DFT results

| Formula | Symmetry | Case | experiment | Method | Remark | Result |
|---|---|---|---|---|---|---|
| AlGa2N3 | Cmc21, #36 | - | - | MACE-MPA-0 (machine-learned potential) | - | bulk modulus B 163 GPa |
| Cs2PbGeI6 | Pmc21, #26 | - | - | SevenNet-0 (machine-learned potential) | - | maximum zone-centre vibrational frequency of the computational cell 134.4 cm⁻¹ |
| Ga2InP2As | Cm, #8 | neutral Ga-on-In antisite (Ga_{In}), supercell size: 30 atoms | - | DFT-PBEsol | - | average outward displacement of the defect's nearest neighbors -0.135 Å; largest displacement of a host atom 0.139 Å |
| AlBAs2 | R3m, #160 | (11-20) surface plane, t_film = 9.3 Å | - | SevenNet-l3i5 (machine-learned potential) | - | surface formation energy 0.4 J/m2 |
| SiO2 | Ima2 | - | SiO2 (amorphous, fused silica): band gap = 8.9 eV | DFT (LDA) | doubtful: it relaxed to a cell whose proportions differ from the given one's by over 8% | calculated largest energy gap near the Fermi level 7.380 eV; calculated energy separation between the highest filled and lowest empty states 7.380 eV |
| AlBN2 | P3m1, #156 | (11-20) surface plane, t_film = 7.1 Å | - | HSE06@PBE | - | ionization energy 5.8 eV |
| SnSi5C4Ge2 | P3m1, #156 | - | - | DFT-PBE | - | N(E) within ~0.4 eV of E_F 0.167 states/eV per atom |
| IrCo | C2/m, #12 | (001) surface plane, t_film = 8.6 Å | - | DFT-PBEsol | - | electron work function 5.3 eV |
| GaAlO3 | R-3, #148 | (10-11) surface plane, t_film = 8.1 Å | - | DFT-PBE | doubtful: it includes the strain energy of another functional's geometry | surface formation energy 1.9 J/m2 |
| InAl2GaS6 | R3, #146 | neutral In-on-Al antisite (In_{Al}) (site 1 of 2), 30-atom host supercell, chemical potentials taken from the elemental phases | - | DFT (LDA) | - | energy of formation 1.5 eV |
| SrFCl | P63/mmc, #194 | (11-20) surface plane, t_film = 8.2 Å | - | HSE06@PBE | - | calculated VBM–CBM gap 6.8 eV |
| NbW2S3Se3 | - | neutral Se vacancy defect (Vac_{Se}) (next to 3 W) in a sheet, 27-atom host supercell, chemical potentials taken from the elemental phases | - | DFT-PBEsol | - | energy of formation 2.7 eV |
| WSBr | F-43m, #216 | - | - | PET-OMat-S (machine-learned potential) | - | longitudinal sound velocity v_l (polycrystalline) 3.353 km s⁻¹; S-wave velocity of the polycrystalline material 1.915 km s⁻¹; Debye temperature Θ_D from the average sound velocity 227.8 K |
| Pd5PtGe3 | Amm2, #38 | - | - | DFT (LDA) | - | V/N 14 A^3/atom |
| Hf2Au | I4/mmm, #139 | (110) surface plane, t_film = 9.1 Å | - | DFT-PBE | doubtful: it includes the strain energy of another functional's geometry | surface formation energy 1.9 J/m2 |
| MgCd2ZnS2O2 | Amm2, #38 | - | - | DFT-PBE | - | ΔH_f -1.2 eV atom⁻¹ |
| Na3Ag2Cl5 | Immm, #71 | (010) surface plane, t_film = 11.0 Å | - | DFT-PBEsol | - | calculated VBM–CBM gap 2.0 eV |
| ordered Cs2Sb1.5P1.5 | Cm, #8 | - | - | DFT (LDA) | - | directionally averaged hole effective mass (harmonic mean) 0.488 m_e |
| GeTiO4 | Cmmm | (100) surface, 6.4 Å film | - | DFT-PBEsol | - | ionization energy 7.8 eV |
| rhombohedral sodium niobate | R3c, #161 | (11-20) surface plane, t_film = 5.5 Å | - | DFT-PBEsol | - | ionization energy 5.8 eV |
| Ni4InSb | P-6m2 | neutral In-on-Sb antisite, 36-atom cell | - | DFT-PBE | - | N(E) within ~0.4 eV of E_F 0.659 states/eV per atom |
| ordered Zr0.5Ti0.5Si2 | F222, #22 | - | - | SevenNet-l3i5 (machine-learned potential) | - | V/N 15 A^3/atom |
| NaAlSi | P4/nmm | - | - | DFT-PBEsol | - | N(E) within ~0.4 eV of E_F 0.154 states/eV per atom |
| CdZn2Se3 | Imm2, #44 | (010) surface plane, t_film = 18.7 Å | - | MACE-MPA-0 (machine-learned potential) | - | surface formation energy 0.3 J/m2 |
| LiAg2 | P2/m, #10 | (001) surface plane, t_film = 20.7 Å | - | PBE+D3 | doubtful: it includes the strain energy of another functional's geometry | surface formation energy 1.3 J/m2 |
| magnesium sulfide | P63mc, #186 | substitutional Ag impurity at the Mg site (Ag_{Mg}) (site 1 of 2), 1 of 16 replaced | - | DFT (LDA) | doubtful: it includes the strain energy of another functional's geometry | ΔE_sub 3.9 eV |
| lead fluoride | Fm-3m, #225 | (111) surface plane, t_film = 13.6 Å | - | DFT-PBEsol | - | mean nearest-neighbour (NN) spacing 2.467 Å; slab thickness between the outermost nuclei 11.52 Å; shortest interatomic distance 2.436 Å |
| Al5InSe4S2 | - | sheet | - | HSE06@PBE | doubtful | electron affinity (EA) 3.4 eV |
| Mg3Zn3Se5O | R3, #146 | neutral Se vacancy defect (Vac_{Se}) (site 2 of 3), 24-atom host supercell, chemical potentials taken from the elemental phases | - | PET-OMat-S+D3(BJ) (machine-learned potential) | - | energy of formation 3.3 eV |
| TaSnSe4 | P-3m1 | Zr substituting for Ta, 1 in 4 | - | rev-vdW-DF2 | doubtful: it includes the strain energy of another functional's geometry | ΔE_sub -2.0 eV |
| L12 PdAu3 | Pm-3m, #221 | neutral N interstitial (N_{i}), supercell of 32 atoms, under gold-rich conditions | - | MACE-MPA-0 (machine-learned potential) | - | energy of formation 3.4 eV |
| AlN | F-43m | (110) surface, 9.3 Å film | AlN (wurtzite, P63mc): electron affinity = 1.9 eV (298 K) | PBE+D3(BJ) | - | electron affinity (EA) 3.1 eV |